Calculated properties

compound; space group; theory; interband ε2 (3 eV); interband ε2 (5 eV)
SrV2SbO8; C2/m; r2SCAN+U; 0.21; 4.9